Computed values

DFT-PBEsol run on Ba2Sr3Ga5Sn (P-6m2), neutral H interstitial, 33-atom cell finished: near-Fermi-level density of states (DOS, window half-width ≈ 0.4 eV) = 0.370 states/eV per atom
hybrid DFT (HSE06) run on Ti₄GaC₂ (No. 63), neutral missing Ga atom (VGa), supercell size: 42 atoms finished: near-Fermi-level density of states (DOS, window half-width ≈ 0.4 eV) = 0.410 states/eV per atom
hybrid DFT (HSE06) run on NbSiC₂ (No. 31), neutral missing C atom (VC) (next to 3 Nb and 1 Si), supercell size: 32 atoms finished: near-Fermi-level density of states (DOS, window half-width ≈ 0.4 eV) = 0.266 states/eV per atom
optB88-vdW run on Zr₂PdAu (No. 123), Au-site Cd (CdAu), site fraction 1/8 finished: near-Fermi-level density of states (DOS, window half-width ≈ 0.4 eV) = 0.993 states/eV per atom
TPSS run on NiSi2 (I4/mmm), Co substituting for Ni, under -0.75% of biaxial strain in the (001) plane, 1 in 8 finished: near-Fermi-level density of states (DOS, window half-width ≈ 0.4 eV) = 0.259 states/eV per atom
hybrid DFT (HSE06) run on Ag5InSn (C2/c), Hg substituting for In, 1 in 4 finished: near-Fermi-level density of states (DOS, window half-width ≈ 0.4 eV) = 0.229 states/eV per atom
GAM run on Rh₃Pt₅ (No. 139), Pt-site Zn (ZnPt) (next to 8 Pt and 4 Rh), Zn doping level: 20% finished: near-Fermi-level density of states (DOS, window half-width ≈ 0.4 eV) = 1.179 states/eV per atom
WC run on Nb₂Pt₂SeS₃Te₄, 2D sheet finished: near-Fermi-level density of states (DOS, window half-width ≈ 0.4 eV) = 0.508 states/eV per atom
DFT-PBEsol run on Na (Im-3m) finished: near-Fermi-level density of states (DOS, window half-width ≈ 0.4 eV) = 0.485 states/eV per atom
DFT (LDA) run on HfCo₂Ga (No. 225), neutral Hf-on-Ga antisite defect (HfGa), supercell size: 32 atoms finished: near-Fermi-level density of states (DOS, window half-width ≈ 0.4 eV) = 0.713 states/eV per atom, spin polarization near the Fermi level = 7.79 %, total magnetization of the cell = 5.258 μ_B, largest single-site spin moment (m_max) = 0.362 μ_B
HISS run on Sc₂BiS (No. 166), S-site Se (SeS), site fraction 1/7 finished: near-Fermi-level density of states (DOS, window half-width ≈ 0.4 eV) = 0.354 states/eV per atom
DFT-PBEsol run on Pd₂InO₄ (No. 88), neutral missing Pd atom (VPd), supercell size: 28 atoms finished: near-Fermi-level density of states (DOS, window half-width ≈ 0.4 eV) = 0.634 states/eV per atom
DFT (LDA) run on Ba₄SrB₃N₆ (No. 229), neutral missing Ba atom (VBa), supercell size: 28 atoms finished: near-Fermi-level density of states (DOS, window half-width ≈ 0.4 eV) = 0.000 states/eV per atom
optB88-vdW run on Sn₆GeSi₅ (No. 6), neutral F interstitial defect (Fᵢ), supercell size: 24 atoms finished: near-Fermi-level density of states (DOS, window half-width ≈ 0.4 eV) = 0.195 states/eV per atom
DFT (LDA) run on SrMgCu₂Si₂ (No. 164) finished: near-Fermi-level density of states (DOS, window half-width ≈ 0.4 eV) = 0.405 states/eV per atom
hybrid DFT (HSE06) run on IrCu2Al9 (P4/mmm) finished: near-Fermi-level density of states (DOS, window half-width ≈ 0.4 eV) = 0.267 states/eV per atom
DFT (LDA) run on NbAu₂ (No. 191) finished: near-Fermi-level density of states (DOS, window half-width ≈ 0.4 eV) = 0.382 states/eV per atom
SG4 run on NbWCr2 (P4/mmm) finished: near-Fermi-level density of states (DOS, window half-width ≈ 0.4 eV) = 0.647 states/eV per atom
DFT (r2SCAN) run on Sc2CoSi2 (P4/mbm), neutral Si vacancy, 30-atom cell finished: near-Fermi-level density of states (DOS, window half-width ≈ 0.4 eV) = 0.746 states/eV per atom
DFT-PBEsol run on V₇Ru (No. 229), neutral missing Ru atom (Va_Ru), supercell size: 32 atoms finished: near-Fermi-level density of states (DOS, window half-width ≈ 0.4 eV) = 1.355 states/eV per atom
DFT-PBEsol run on Mg3Y3Ir2Zn (P31m) finished: near-Fermi-level density of states (DOS, window half-width ≈ 0.4 eV) = 0.633 states/eV per atom
hybrid DFT (HSE06) run on Hf₂RuGe₂ (No. 127), neutral missing Ru atom (VRu), supercell size: 30 atoms finished: near-Fermi-level density of states (DOS, window half-width ≈ 0.4 eV) = 0.238 states/eV per atom
rSCAN run on SrPtAl2Si (I4mm) finished: near-Fermi-level density of states (DOS, window half-width ≈ 0.4 eV) = 0.320 states/eV per atom
HISS run on LaZn₂Al₂ (No. 139) finished: near-Fermi-level density of states (DOS, window half-width ≈ 0.4 eV) = 0.237 states/eV per atom